| Crystal | Space group | Case | Method | Remark | Result |
|---|---|---|---|---|---|
| ScAl3O6 | Cm | - | PBEsol | doubtful | effective mass of electrons 1.56 m0 |
| SnSi11 | Pmm2 | - | AM05 | - | cell volume per atom 21.3 A^3/atom |
| ZrSeF2 | P4/mmm | neutral Se self-interstitial, 32-atom supercell | PBEsol | - | max. displacement of host atoms 1.363 angstrom |
| Si3Ge2Sn | P3m1 | - | PBEsol | - | density of states within about 0.4 eV of the Fermi energy 0.109 states/eV per atom |
| C38-type MnAlGe | - | Co substitutional on Mn, with 25% cobalt | rSCAN | doubtful | density of states within about 0.4 eV of the Fermi energy 0.294 states/eV per atom; near-E_F spin polarization -12.36 %; net spin magnetisation per cell 4.83 μ_B; maximum local spin moment 2.370 μ_B |
| Mg2Hg2SeS3 | Fmm2 | Br substitutional on S (site 1 of 2), site fraction 1/12 | r2SCAN | - | calculated largest E_g near the Fermi energy 1.268 eV; calculated HOMO-LUMO energy gap ΔE_HL 0.000 eV |
| V3NbO10 | Amm2 | - | RPBE | doubtful | effective mass of electrons 1.50 m0 |
| Mo2Te3S | Cm | sheet, 1 layer | HSE06@PBE | - | calculated minimum vertical band gap 1.705 eV |